{"formula": "interstitial O near the SiO₂/Si(110) interface", "case": "0.3 Å into Si from interface 1, 3 Si bonds at q = +2, 2 Si bonds at q = 0", "xc": "HISS", "remark": "one site in one model; one charge is only metastable; its depth differs with its charge; the same calculation in HSE06 missed its lab check", "+2/0 CTL with respect to the VBM of Si [eV]": -0.54, "+1/0 CTL with respect to the VBM of Si [eV]": -1.33}
{"formula": "Ar–Ar pair (neutral atoms, isolated)", "case": "zero of energy at infinitely separated atoms, lowest electronic state obtained", "xc": "scalar-relativistic r2SCAN", "remark": "this method missed its lab check on noble gases' repulsion below 80 eV", "E_int at R = 2.8 Å [eV]": 0.239, "E_int at R = 3 Å [eV]": 0.099, "E_int at R = 3.25 Å [eV]": 0.025}